First-principles data

[HSE06 hybrid DFT] CaMgMnP2 (P3m1): calculated E_g^dir = 1.72 eV
[r2SCAN meta-GGA] Th2Se3 (P-4m2): bulk modulus K = 89 GPa
[r2SCAN meta-GGA] MoLaSr (P4/nmm) (remark: the magnetic order is undecided): net spin moment = 0.03 μ_B/atom
[r2SCAN meta-GGA] TaMg3O5 (I-4m2): formation enthalpy = -2.76 eV atom⁻¹
[r2SCAN+U] ScCoCu2O5 (Pc): formation enthalpy = -1.75 eV atom⁻¹
[r2SCAN meta-GGA] GaMoLa (Pmmn) (remark: the magnetic order is undecided): largest atomic magnetic moment = 0.10 Bohr magnetons, magnetisation μ_0M = 0.01 T, magnitude of the spin polarisation of the Fermi-level density of states = 18 %
[r2SCAN meta-GGA] Ag4Ca3Si3 (Cm): volume = 20.3 Å^3/atom
[r2SCAN meta-GGA] SmCr2Si2 (P4/mmm): G = 87 GPa, E = 204 GPa
[r2SCAN meta-GGA] MnZn3PrN4 (P21/m) (remark: 4f moments left out): largest atomic magnetic moment = 3.17 Bohr magnetons, magnetisation μ_0M = 0.00 T, magnitude of the spin polarisation of the Fermi-level density of states = 0.00 %, energy change from FM to the most stable non-FM ordering = -130 meV per magnetic atom
[r2SCAN+rVV10] AlTi3P4 (P63/mmc) (remark: the magnetic order is undecided): largest atomic magnetic moment = 0.57 Bohr magnetons, magnetisation μ_0M = 0.00 T, magnitude of the spin polarisation of the Fermi-level density of states = 0.00 %, energy change from FM to the most stable non-FM ordering = -1 meV per magnetic atom
[HSE06 hybrid DFT] Fe2BiSbO6 (Cm): average altermagnetic spin splitting (HSE06) = 0.077 eV
[r2SCAN meta-GGA] TiIn2Sn (I4/mmm): formation enthalpy = -0.05 eV atom⁻¹
[r2SCAN+rVV10] Hf2PS2 (P-3m1): volume = 20.6 Å^3/atom
[r2SCAN meta-GGA] Sn4MnTi (P6222): net spin moment = 0.50 μ_B/atom
[r2SCAN meta-GGA] Fe2Co (P4/mmm): G = 102 GPa, E = 260 GPa
[r2SCAN meta-GGA] ScMnMg3N4 (P2/m): largest atomic magnetic moment = 3.16 Bohr magnetons, magnetisation μ_0M = 0.00 T, energy change from FM to the most stable non-FM ordering = -312 meV per magnetic atom
[r2SCAN+U] RuMnO3 (R-3): largest atomic magnetic moment = 3.93 Bohr magnetons, magnetisation μ_0M = 0.64 T
[r2SCAN+rVV10] InAg2SbO6 (Imma): largest atomic magnetic moment = 0.30 Bohr magnetons, magnetisation μ_0M = 0.00 T, magnitude of the spin polarisation of the Fermi-level density of states = 95 %, energy change from FM to the most stable non-FM ordering = -7 meV per magnetic atom
[HSE06 hybrid DFT] TcTi2O6 (Pbcn): calculated E_g^dir = 2.93 eV
[r2SCAN+rVV10] GaZnPO (P21): volume = 15.9 Å^3/atom
[r2SCAN+rVV10] LaAlSiS5 (P21/c): volume = 23.4 Å^3/atom
[r2SCAN+U] ScAl3Mo4O12 (R-3): volume = 10.6 Å^3/atom
[r2SCAN meta-GGA] AlLa2O4 (I4/mmm) (remark: the magnetic order is undecided): largest atomic magnetic moment = 0.04 Bohr magnetons, magnetisation μ_0M = 0.03 T, magnitude of the spin polarisation of the Fermi-level density of states = 25 %
[r2SCAN+rVV10] NbSn2Bi (Fmmm): volume = 26.5 Å^3/atom